Simulation summary

r2SCAN+rVV10 gives Ir(001) on LaScO3(100) (orthorhombic perovskite structure) (remark: this method failed a lab check: a work of adhesion's change between two substrates) a work of separation of 2.14 J/m², a work of adhesion (at most twice the metal's surface energy) of 2.14 J/m² and a contact angle of 113 degrees.
r2SCAN meta-GGA predicts that 8H-ZnS has a bulk modulus of 78 GPa. Measurements on ZnS (sphalerite, F-43m) find a bulk modulus of 75.2 GPa.
r2SCAN+rVV10 predicts that a film of orthorhombic potassium cuprate(III) (010) on hexagonal tungsten diselenide (0001) has a work of separation of 0.187 J/m², a shortest distance across of 3.27 Å and an interface dipole of -0.837 eV.
HSE06 with spin-orbit coupling where it matters, over all directions gives Zn4SeS3 in I-42m a mean electron mass of 0.19 m_e.